one-shot HSE06 on r2SCAN+rVV10 orbitals and geometries gives a substrate-free brookite-type TiO₂ film ((001) orientation, 6 cation layers) (O exchanged for NH on both surfaces at 2 per 50 Å² each, indexed to lattice parameters 9.2, 5.4 and 5.1 Å) (remark: not checked against measurements; sensitive to the arrangement of H; one-shot gaps come out too wide in this compound; the k-mesh can miss a band edge) a depth of the bulk conduction band minimum below the mean vacuum level of the two faces of 3.20 eV.
rev-vdW-DF2 predicts that HBr adsorbed on Mo(111) (remark: this method missed its lab check) has an energy of adsorption (negative = exothermic) of -0.45 eV.
r2SCAN+rVV10//rev-vdW-DF2 predicts that N₂H₄(a) → 2 NH₂(a) over Ru(101̄5) (remark: not checked against measurements) has a Δ_rE for separately adsorbed species of -2.54 eV.
HSE06 (relaxed in HSE06) predicts that an O vacancy in amorphous In-Zn oxide (In:Zn = 5:1) (174-atom sample no. 1, Fermi level at the conduction band minimum, against ½O2) (remark: a learned potential made the glass; not checked against measurements) has a minimum formation energy among the sites for charge +2 of 1.22 eV and a minimum formation energy among the sites for charge 0 of 1.98 eV.